Simulation summary

UCs₄S₅ in I4; r2SCAN+rVV10; distance to the next valence band 0.48 eV
ZnSrS₂ in Pnma; DFT-r2SCAN; elastic constant (C11) 65.8 GPa; elastic constant (C12) 25.7 GPa; elastic constant (C13) 27.2 GPa; elastic constant (C22) 112 GPa; elastic constant (C23) 29.8 GPa; elastic constant (C33) 70.4 GPa
Al₂CaKF₉ in C222₁; DFT-r2SCAN; electrons per atom (filled shells, K 3p) 6.0; band centre from the valence band top (filled shells, K 3p) -8.99 eV; electrons per atom (filled shells, Al 3p) 0.5; band centre from the valence band top (filled shells, Al 3p) -3.18 eV; electrons per atom (filled shells, F 2p) 5.7; band centre from the valence band top (filled shells, F 2p) -1.58 eV
ZrRhIr in P63/mmc; DFT-r2SCAN; absorption of a small sphere in water (400 to 700 nm) 9.2 μm²/μm³; absorption of a small sphere in water (700 to 1350 nm) 4.7 μm²/μm³
ScBaO₂F in P4/mmm; DFT-r2SCAN; bulk modulus 128 GPa
Mn₃Rb₂S₄ in Ibam; r2SCAN+rVV10; hole mass (along a) 1.6 m_e; hole mass (along b) 7.6 m_e
Pd₄B in C2/c; DFT-r2SCAN; elastic constant (C46) -5.4 GPa
GaAgY₃ in Cmcm; DFT-r2SCAN; calculated band gap 0.00 eV
BaFeSi4O10 in P4/ncc; r2SCAN+U; gap slope with pressure 9.9 meV/GPa; calculated gap slope with log volume -0.83 eV; log moment slope with log volume -0.01; hydrostatic bulk modulus 83.4 GPa; vs expt.: bulk modulus = 62 GPa (gillespite I (tetragonal), single crystal, isothermal, static compression)
Sc5Sb4Te in I4/m; r2SCAN+rVV10; reflectance (450 nm) 42 %; reflectance (550 nm) 42 %; reflectance (633 nm) 41 %; reflectance (650 nm) 41 %
Sn₂Hf₅ in Cmcm; DFT-r2SCAN; permittivity at 633 nm (ε1) 1.2; permittivity at 633 nm (ε2) 21
VMgCaF₆ in P3̄1c; r2SCAN + spin-orbit coupling; orbital moments (spins along c, V) -0.026 μB; orbital moments (spins along [1 −1 0], V) -0.025 μB
InAu₄Sr in F4̄3m; DFT-r2SCAN; states at Fermi level with spin-orbit coupling 0.52 per eV per atom
Ga₂NiMg₈ in C2/m; DFT-r2SCAN; mean Bader charge (Mg) 1.40 e; mean Bader charge (Ni) -4.57 e; mean Bader charge (Ga) -3.30 e
Zn₂Ir₃MgY₃ in Amm2; DFT-r2SCAN; field gradient Vzz (Mg) -0.90 ×10²¹ V/m²; field gradient's asymmetry (Mg) 0.33; quadrupole coupling size (Mg) 4.35 MHz; highest NQR line (Mg) 1.28 MHz; field gradient Vzz (Zn) 2.21 ×10²¹ V/m²; field gradient's asymmetry (Zn) 0.88
HfZrCSb in P-3m1; DFT-r2SCAN; volume 17.7 Å³/atom